Simulation summary

crystal  system  method  remark  result
chlorine interstitial in melt-quenched amorphous InGaZnO<sub>4</sub> (3 K/ps)  charge -1, as a chloride ion, with Cl bonded to Ga at 2.41 Å, Zn at 2.42 Å  DFT (r2SCAN)  a learned potential made the glass  harmonic frequency of the defect's highest localized mode with the host clamped 248 1/cm; Bader charge of that Cl -0.69 e
Cl on O's site in amorphous Ga-Zn oxide (Ga:Zn = 5:1)  charge +1, as a chloride ion, with Cl bonded to Ga at 2.35 Å, Ga at 2.36 Å, Ga at 2.50 Å  DFT (r2SCAN)  a learned potential made the glass  harmonic frequency of the defect's highest localized mode with the host clamped 330 1/cm; Bader charge of that Cl -0.65 e
H2O/2OH defect from one additional water molecule in amorphous In-Ga-Zn-O (cation composition 2:1:2)  charge 0, as two hydroxyls, with O bonded to Ga at 1.85 Å, Zn at 1.97 Å, and O bonded to Zn at 2.01 Å, In at 2.13 Å  DFT (r2SCAN)  a learned potential made the glass  harmonic frequency of the defect's highest localized mode with the host clamped 3717 1/cm; ⟨q<sub>Bader</sub>⟩ of those O atoms -1.29 e